Simulation summary

At the BEEF-vdW level, CrRuIrGa in F-43m (remark: not the ground state) shows a DOS near E$_F$ (about ±0.2 eV) of 0.183 states/eV per atom, a mean Fermi speed of 2.056 10⁵ m/s, a spin polarization near the Fermi level of 75.80 % and a maximum site-projected spin moment of 2.130 μ_B. At the r2SCAN meta-GGA level, tetragonal Ba$_3$Mg$_2$Zn(101) in P4/mmm (11.7 Å thick film) shows a surface formation energy of 0.50 J m⁻².